Simulation summary

Compound  Space group  Case  Functional  Remark  Surface energy [J/m2]
V3Ru8Al3Sn2(210) slab  Pm-3m, cubic  -  r2SCAN+rVV10  -  2.96
BaPbHf2O6  R3  (01-12) surface  r2SCAN  -  1.09
Ca3Ta4O12F2  R-3m  (11-23) surface  r2SCAN  -  1.32
Li12OsMo5O24(01-1) slab  P1, triclinic  -  r2SCAN  -  0.45
Mo2NiRu(001) slab  I4/mmm, tetragonal  spin polarisation off  r2SCAN  -  3.05
AuGaO2(01-12) slab  R-3m, rhombohedral  -  r2SCAN  -  0.84
Sr2PtO4(10-10) slab  P-62m, hexagonal  -  r2SCAN  -  1.10
KXe34Cl(11-22) slab  P-6m2, hexagonal  -  r2SCAN+rVV10  perhaps lowered by a distortion  0.08
Nb2Re(213) slab  I4/mmm, tetragonal  -  r2SCAN  -  3.10
Ga8Al7PbAs15S(11-1) slab  Cm, monoclinic  -  r2SCAN  -  0.59
ThMn2Pt3Sb3(110) slab  Imm2, orthorhombic  -  r2SCAN  -  0.96
MgBeSn2P4  I-4  (213) surface  r2SCAN  may be polar  0.94